First-principles data

r2SCAN gives orthorhombic DyTaN2 (#62) a shear modulus of 156.4 GPa and an elastic modulus of 384 GPa.
r2SCAN gives tetragonal ZrRu2Au (#123) a shear modulus of 116 GPa and an elastic modulus of 297 GPa.
r2SCAN gives orthorhombic AcPd2Tl (#51) a shear modulus of 26 GPa and an elastic modulus of 70 GPa.
r2SCAN predicts that Cr4SnS8 (F-43m) has a shear modulus of 33 GPa and an elastic modulus of 84 GPa.
r²SCAN+rVV10 predicts that orthorhombic Pt7Cu5 (#25) has a shear modulus of 76 GPa and an elastic modulus of 205 GPa.
r²SCAN+rVV10 predicts that trigonal CdInAsS (#156) has a shear modulus of 22 GPa and an elastic modulus of 59 GPa.
r2SCAN predicts that trigonal iron(III) phosphate has a shear modulus of 18 GPa and an elastic modulus of 44 GPa.
r2SCAN gives orthorhombic CaW2B6 (#71) a shear modulus of 169 GPa and an elastic modulus of 411 GPa.
r2SCAN predicts that tetragonal Co5Al4Si (#123) has a shear modulus of 118 GPa and an elastic modulus of 295 GPa.
r²SCAN+rVV10 gives monoclinic P2Te2O9 (#9) a shear modulus of 44 GPa and an elastic modulus of 107 GPa.
r2SCAN predicts that La2(CN2)NCl (Cmmm) has a shear modulus of 26 GPa and an elastic modulus of 71 GPa.
r²SCAN+rVV10 predicts that triclinic GeSbS (#2) has a shear modulus of 12 GPa and an elastic modulus of 30 GPa.
r2SCAN predicts that trigonal Ba3Ge6O9N4 (#143) has a shear modulus of 41 GPa and an elastic modulus of 104 GPa.
r2SCAN predicts that tetragonal NdAu6Si2 (#123) has a shear modulus of 29 GPa and an elastic modulus of 81 GPa.
r2SCAN predicts that Nb2CuSi2 (P4/mbm) has a shear modulus of 89 GPa and an elastic modulus of 231 GPa.
r²SCAN+U gives monoclinic SrZnV2O7 (#14) a shear modulus of 25 GPa and an elastic modulus of 65 GPa.